First-principles data

AlCo2Si (Fm-3m, no. 225) by r2SCAN meta-GGA → formation energy -0.5 eV/atom
Ta6HfMg3O20 (P2/c, no. 13) by HSE06 hybrid DFT → formation energy -3.0 eV/atom